wurtzite GaN (P63mc), Sc on Ga's site next to a vacancy of N, in its lowest form at each charge / HSE (remark: the spin is unsure; not checked against measurements) / ε(0/-1) − E_VBM at ΔV/V = -1.5% (hydrostatic): 3.138 eV / ε(0/-1) − E_VBM at ΔV/V = +1.5% (hydrostatic): 3.095 eV / ε(0/-1) − E_VBM at -2% biaxial (001) strain: 3.149 eV / CTL (0/-1) from the valence band edge at -1% strain, [100] uniaxial loading, most favourable orientation: 3.056 eV / CTL (0/-1) from the valence band edge at +1% strain, [100] uniaxial loading, most favourable orientation: 3.111 eV
HfZrO4 (Pc), Y on Zr's site next to interstitial H, an ordered alloy, in its lowest form at each charge / HSE (remark: not checked against measurements) / ε(0/-2) − E_VBM at ΔV/V = -1.5% (hydrostatic): 4.060 eV / ε(0/-2) − E_VBM at ΔV/V = +1.5% (hydrostatic): 4.031 eV / ε(0/-2) − E_VBM at -2% biaxial (001) strain: 3.975 eV / ε(0/-2) − E_VBM at +2% biaxial (001) strain: 4.090 eV / ε(0/-2) − E_VBM under [100] uniaxial stress at -1% strain: 4.008 eV / ε(0/-2) − E_VBM under [100] uniaxial stress at +1% strain: 4.073 eV
monoclinic ZrO2, Ti_Zr-La_Zr complex, in its lowest form at each charge / HSE (remark: the supercell may bias an open shell's anisotropy; not checked against measurements) / ε(-1/-2) − E_VBM at ΔV/V = -1.5% (hydrostatic): 4.184 eV / ε(-1/-2) − E_VBM at ΔV/V = +1.5% (hydrostatic): 4.098 eV / ε(-1/-2) − E_VBM at -2% biaxial (001) strain: 4.407 eV / ε(-1/-2) − E_VBM at +2% biaxial (001) strain: 3.922 eV / ε(-1/-2) − E_VBM under [100] uniaxial stress at -1% strain: 4.184 eV / ε(-1/-2) − E_VBM under [100] uniaxial stress at +1% strain: 4.090 eV